Computed values

GGA-PBEsol run on Na3Sr3AsSb2 in #189 finished: volume = 29.6 Å³/atom